Simulation summary

Crystal & Space group & Case & Theory & Remark & Result \\
\hline
wurtzite aluminium nitride & - & Ru_Al, lowest-energy configuration for each charge state & HSE06 hybrid DFT & not checked against measurements & lowest principal value of the elastic dipole (positive if it expands the crystal) (charge +1, Fermi level at the valence band top) 2.8 eV; middle principal value of the elastic dipole (positive if it expands the crystal) (charge +1, Fermi level at the valence band top) 2.8 eV; highest principal value of the elastic dipole (positive if it expands the crystal) (charge +1, Fermi level at the valence band top) 7.4 eV \\
reaction Ru(dmbd)* → Ru(CH3C(CH2)C(CH2)CH2)* + H* on Al-terminated RuAl(100) & - & dmbd: 2,3-dimethylbutadiene & r2SCAN+rVV10//rev-vdW-DF2 & the same calculation in rev-vdW-DF2 missed its lab check; the barrier may be too low, as DFT didn't follow the whole path & activation barrier from the adsorbed reactant 0.89 eV \\
lithium metaniobate (LiNbO3) & R3c & LiNbO3-type phase, compressed in the [2-1-10] direction under uniaxial stress conditions & DFT (PBEsol) & - & true compressive stress (at 12% compressive strain) 18.8 GPa; true compressive stress (at 14% compressive strain) 19.9 GPa; true compressive stress (at 16% compressive strain) 19.3 GPa \\
non-crystalline Al2O3 with 7.2 surface OH groups per square nanometer & - & reaction [C2H5O]* + Hf(NMe2)4 → NMe2* + [C2H5O]Hf(NMe2)3 (Hf(NMe2)4 = tetrakis(dimethylamido)hafnium) at a full inhibitor layer of ethanol (bound by EtOH + OH* → C2H5O* + H2O; 5.4 per nm²), surface cell area 1.11 nm² & optB88-vdW//r2SCAN+rVV10 & not checked against measurements; from a constrained structure, not a true saddle; one patch of a glass that a learned potential made; the products lie above the transition state; the slab has a lower form & transition-state energy (relative to the separated reactants) 0.07 eV \\
Cu(hfac)2 adsorbed on Al-terminated θ-CuAl2(001) precovered with 2.7 CH3 per nm² & - & 1.83 nm² cell, hfac: hexafluoroacetylacetonate & rev-vdW-DF2 & the surface itself rearranges; it may split as it lands & net Bader charge on the adsorbate -4.87 e; work function change on adsorption 0.56 eV; highest harmonic wavenumber of the adsorbate 3109 cm-1 \\
columbium (Nb) & Im-3m & tantalum replacing niobium at the pure edge (1/2)⟨111⟩ dislocation, 1/2⟨111⟩(110) slip system, dislocation line along ⟨112⟩, one defect every 8.0 Å along the dislocation & DFT (PBEsol) & the same calculation in r2SCAN missed its lab check in other metals; only the best place tried, as it's hardly bound or is repelled & binding energy to the dislocation (positive if they attract) -0.01 eV \\
amorphous Si:H at 10 at.% H concentration (cell composition H12Si108) & - & one H2O molecule, at one cell's bottleneck, in a ring of 10 Si atoms, centred 1.92 Å from the nearest atom of the undisturbed glass, closest contact O to Si 1.86 Å, at the transition state & r2SCAN+rVV10 & a learned potential made the glass; for the intact gas, which may also react with the glass; the gas is partly an ion, which semilocal DFT favours; a lower path may be missing & harmonic wavenumber of the guest with the glass held still (7th highest mode) 410 cm-1; harmonic wavenumber of the guest with the glass held still (8th highest mode) 350 cm-1 \\
Ru2Al3 & I4/mmm & V_Al–O complex, energetically preferred site on the Al sublattice & r2SCAN meta-GGA & not checked against measurements & log10 of the vacancies per host atom needed to trap half of the O (100 °C) -16.9; log10 of the vacancies per host atom needed to trap half of the O (400 °C) -9.6; log10 of the vacancies per host atom needed to trap half of the O (800 °C) -6.2 \\
dried amorphous SiO2, with strained, exposed Si and 1.4 free OH per nm² & - & O atom (bonded to 2 H, and to Si of the surface; donating an H bond to O) of intact adsorbed H2O, coverage 0.69 per nm² & HSE06 ΔSCF on r2SCAN+rVV10 geometries & its lab check passed, but had no case like this; one small patch, and a learned potential made the glass; the surface is metastable, as it has a lower form; at best metastable, as a reacted form is lower & core-level O 1s binding energy (from the vacuum level of the adsorbate-free surface, calibrated to one measured line) 541.68 eV; core-level O 1s binding-energy shift (relative to the substrate's own line) 3.52 eV \\
In3AlAs4 & P-43m & F_i, alloy with an ordered atomic arrangement & r2SCAN+rVV10 & - & Bader charge of the F atom (defect charge +1) -0.87 e; Bader charge of the F atom (defect charge -1) -0.94 e \\
LiIrIn2 & Fm-3m & - & PBEsol + Boltzmann transport with electron-phonon scattering & the same calculation in r2SCAN missed its lab check & phonon-limited resistivity at 295 K 8.75 μΩ cm; electron mean free path at 295 K, as ρλ over the phonon-limited resistivity 11.0 nm \\
HCl adsorbed on bare TiC(100) & - & coverage 0.82 per nm², reacted: split into Cl (on Ti) and H (on C), 1 Cl-H bond opened & vdW-DF2 & - & shortest bond from adsorbate Cl to surface Ti 2.59 Å \\